Computed values

Calculations on a vacancy–H defect pair (v_{O}–H_{i}) in baddeleyite-type hafnium oxide (at the O site with 3 Hf neighbors (average distance 2.08 Å), spin moment 0 μB in the +3 charge state and 1 μB in the +2 charge state) with r2SCAN (remark: one charge is never the lowest (negative U); the pair isn't bound at some charges; such values missed their lab check) yield a spectral width of the emission at T = 0 K (e⁻ capture, initial q = +3) of 0.48 eV.
Calculations on O-site Te (Te_{O}) in corundum (alumina) (total spin moment of 0 μB in the +6 charge state and 1 μB in the +5 charge state) with HSE06 (remark: it has rearranged away from the named sites; the same atoms are lower as another defect; an unsure charge correction; such values missed their lab check) yield a spectral width of the emission at T = 0 K (e⁻ capture, initial q = +6) of 0.71 eV.